With r2SCAN meta-GGA, we obtain for Y3GaSi in Pmc21 a net magnetic moment μ of 0.00 μB per atom.